Simulation summary

Formula	Symmetry	Theory	Remark	Mixing enthalpy with respect to Fm-3m MnFe<sub>2</sub>Si and Fm-3m MnRh<sub>2</sub>Si [meV/atom]
MnFeRhSi	F-43m	r2SCAN meta-GGA	doubtful: it includes the strain energy of another functional's geometry	23.52